ferrous sulfide, 2D sheet, on the lattice of FeSe by DFT (LDA) (remark: doubtful) → vacuum work function 5.10 eV
NbW3Se8, 2D sheet, on the lattice of NbW3S8 by DFT-PBE → vacuum work function 5.24 eV
ZrSnSe4, 2D sheet, +2% uniaxial strain in its plane, at right angles to a shortest lattice vector, other dimensions held by DFT-PBEsol → vacuum work function 5.85 eV
molybdenum(IV) sulfide, 2D sheet, -0.5% biaxial strain in its plane by DFT (LDA) → vacuum work function 5.86 eV
CdFePBr, 2D sheet by rSCAN (remark: not the ground state) → vacuum work function 5.41 eV
NbWS2Se2, 2D sheet, +1% uniaxial strain along a shortest lattice vector by DFT (LDA) (remark: doubtful) → vacuum work function 5.66 eV
ordered Zr0.5Ti0.5Se2, 2D sheet, +0.8% biaxial strain in its plane by DFT-PBE → vacuum work function 5.37 eV
NbMoS4, 2D sheet, -0.75% uniaxial strain in its plane, at right angles to a shortest lattice vector by DFT-PBEsol → vacuum work function 6.02 eV
HfNbSe3Te, 2D sheet by rSCAN (remark: doubtful) → vacuum work function 4.82 eV
MoZrSe2Te2, sheet by MS2 (remark: doubtful) → vacuum work function 5.19 eV
ordered NbWS2Te1.5Se0.5, 2D sheet by DFT-r2SCAN (remark: doubtful) → vacuum work function 5.73 eV
ordered FeSe0.75Te0.25, 2D sheet by DFT (LDA) (remark: doubtful) → vacuum work function 4.34 eV
iron thiogallate, 2D sheet, +0.75% biaxial strain in its plane by PBE+rVV10L → vacuum work function 4.34 eV
InAsS4, 2D sheet, +4% biaxial strain in its plane by revPBE → vacuum work function 6.26 eV
NbWTe4, 2D sheet by DFT-PBE → vacuum work function 4.91 eV
TiVO4, 2D sheet, -0.75% uniaxial strain in its plane, at right angles to a shortest lattice vector by WC → vacuum work function 6.26 eV
Cr2PbGeI2, 2D sheet by DFT-PBE (remark: doubtful) → vacuum work function 4.53 eV
TiPTe3, sheet by DFT (LDA) (remark: doubtful) → vacuum work function 4.39 eV
ZrTiSnTe6, sheet by DFT-PBEsol → vacuum work function 5.08 eV
V3GeSe8, 2D sheet, +1.2% biaxial strain in its plane by DFT-PBE → vacuum work function 5.31 eV
TaSTe, sheet, +4% biaxial strain in its plane by DFT-PBEsol (remark: doubtful) → vacuum work function 4.30 eV
lanthanum(II) bromide, 2D sheet, +4% biaxial strain in its plane by r2SCAN+D3(BJ) → vacuum work function 3.90 eV
GaSbTe3, sheet by DFT-PBE → vacuum work function 4.99 eV
NbSTe, 2D sheet by DFT-PBE (remark: doubtful) → vacuum work function 5.36 eV